formula, space group, case, method, remark, result
TiRh3, Pm-3m, "Sr substituting for Rh, 1 in 24", r2SCAN meta-GGA, -, density of states within about 0.4 eV of the Fermi level 0.790 states/eV per atom
Sr2Zn2GeSn, P-6m2, -, DFT (PBEsol), -, calculated band gap 0.00 eV
NaBaHgBi, "F-43m, No. 216", "neutral Na on the Hg site, 32-atom supercell", AM05, doubtful, net spin moment of the cell 0.001 μB; largest spin moment on one atom 0.000 μB
TaWCo3, "Cc, No. 9", -, PET-OMat-S (machine-learned potential), -, bulk modulus 241 GPa
Sc4Ag2CuAl, R-3m, "Mg substituting for Ag, 1 in 8", HSE06 hybrid DFT, -, density of states within about 0.4 eV of the Fermi level 0.562 states/eV per atom
TiFeCoGa, "F-43m, No. 216", -, r2SCAN meta-GGA, -, lattice constant a 5.758 Å; density 8.086 g/cm³; mean distance to the nearest neighbour 2.493 Å; shortest distance between two atoms 2.493 Å
Y4Ni3Bi8, "P-4m2, No. 115", "neutral Ni vacancy (site 3 of 3), 30-atom supercell, referenced to the pure elements", r2SCAN meta-GGA, -, defect formation energy 0.44 eV
Ca2PdAu3Ga4, "C222, No. 21", -, r2SCAN meta-GGA, -, lattice constant a 6.038 Å; lattice constant b 6.086 Å; lattice constant c 10.79 Å
W3Mo4, "C2/m, No. 12", -, MACE-MPA-0 (machine-learned potential), -, lowest optical phonon at the zone centre (negative if imaginary) 100.4 cm⁻¹
In2Ga6Se7S, P3m1, "Cl substituting for Se (site 3 of 7), 1 in 21", PBEsol+D3(BJ), doubtful: it includes the strain energy of another functional's geometry, substitution energy 0.61 eV
Pt6AuGa, "P4/mmm, No. 123", "neutral Pt vacancy (next to 4 Au and 8 Pt), 32-atom supercell, referenced to the pure elements", PET-OMAD-S (machine-learned potential), -, defect formation energy 1.18 eV
Pd2NiAu, P4/mmm, "(110) surface, 3.9 Å film", DFT (PBEsol), -, work function 5.30 eV
Zr2Sn3Se10, "C2/m, No. 12", -, PET-OMat-S+D3(BJ) (machine-learned potential), -, bulk modulus 35 GPa
Sc4AgCu2Ga, "R-3m, No. 166", -, DFT (PBEsol), -, density of states within about 0.4 eV of the Fermi level 0.835 states/eV per atom
Hf6C5O, "C2/m, No. 12", "(010)-oriented surface, slab thickness = 9.8 Å", r²SCAN+D3(BJ)-ATM, -, work function 3.64 eV
MoGaO4, I41md, -, BEEF-vdW, doubtful: it includes the strain energy of another functional's geometry, energy of formation -1.83 eV/atom
Hg5Se2Te3, I-4m2, "(100) surface, 6.8 Å film", HSE06 hybrid DFT, -, calculated smallest direct gap 1.159 eV
γ′-trinickel aluminide, "Pm-3m, No. 221", "(311)-oriented surface, slab thickness = 4.2 Å", DFT (PBEsol), -, density of states within about 0.2 eV of the Fermi level 1.171 states/eV per atom; spin polarisation near the Fermi level -33.71 %; largest spin moment on one atom 0.371 μB
Sc2AlN3, P21/m, -, DFT (PBEsol), -, volume 10.2 Å³/atom
SrCaGeS4, "Fdd2, No. 43", -, PET-OMat-S (machine-learned potential), -, transverse speed of sound in a polycrystal 2.568 km/s; elastic Debye temperature 285.4 K
VMn3Te8, -, "substitutional Cr on the Mn site in a sheet, 1/9 substitution", HSE06 hybrid DFT, -, density of states within about 0.4 eV of the Fermi level 0.231 states/eV per atom; spin polarisation near the Fermi level 37.77 %; largest spin moment on one atom 3.935 μB
half-Heusler MgPdSb, "F-43m, No. 216", "(110)-oriented surface, slab thickness = 11.1 Å", DFT-LDA, doubtful: it includes the strain energy of another functional's geometry, surface energy 1.05 J/m2
Ti5Al2C3 MAX phase, -, "substitutional Cr on the Al site, 1/8 substitution", HISS, -, density of states within about 0.4 eV of the Fermi level 0.274 states/eV per atom; spin polarisation near the Fermi level 1.97 %; net spin moment of the cell 3.65 μB; largest spin moment on one atom 4.077 μB
hexagonal LaH3O3, P63/m, "neutral O interstitial, 28-atom cell, from the pure elements", HSE06 hybrid DFT, -, defect formation energy 0.79 eV